DFT results

With r2SCAN, we obtain for Al2PAs [P-4m2] a unit cell dimension a of 3.943 angstrom and a cell parameter along the c axis of 11.13 angstrom.
Calculations on neutral V_Sn in YNbSn [P4/nmm] (pure-element reservoirs, 24-atom supercell) with PET-OMat-S (machine-learned potential) yield an E_form of 3.38 eV.